{"formula": "As2GaK2Na", "sg": "Ibam", "case": "-3% biaxial strain in the (001) plane", "xc": "WC", "computed smallest direct gap [eV]": 1.046}